We ran PBEsol+DMFT on CrCo2Ir2ZnGa2 in P4mm and found that its largest long-lived d-shell local moment in the paramagnetic state is 2.644 Bohr magnetons and its largest instantaneous d-shell magnetic moment is 3.057 Bohr magnetons.
We ran HSE06+D3 on tetragonal CS2 in P42/mnm, #136 (pressure: 2 GPa) and found that its volume strain εV is -24.50 %.
We ran r2SCAN+rVV10 on trigonal ZnAg2C2O6 in P-3, #147 and found that its theoretical density is 5.173 g/cm^3, its mean nearest-neighbour distance is 1.549 Å, its length of lattice vector a is 5.073 Å, its unit cell dimension c is 5.777 Å and its Zn-site bond length averaged over the 6 nearest neighbours is 2.098 Å.
When BeAg2SiTe3S in P1 is calculated with DFT-HSE06, the atomic volume is 26 Å³ per atom.
When tetragonal NaCdAsO4 in I-4, #82 (using the NaZnAsO4 cell parameters) is calculated with MVS, the hole eff. mass (directional harmonic avg.) is 2.384 m_0.
We ran HSE06+D3 on Ge3As2Sb in C2/m (-1.5% biaxial strain in the (001) plane) and found that its atomic volume is 25 Å³ per atom.
When monoclinic FeCoPtNi in P2/m, #10 (biaxial ε∥ = +2%, (100) plane) is calculated with EAM (force field), the atomic volume is 12 Å³ per atom.
We ran PET-OMAD-S (machine-learned potential) on Pd4Al3Ga3 in Pc and found that its θD^el is 354.5 K.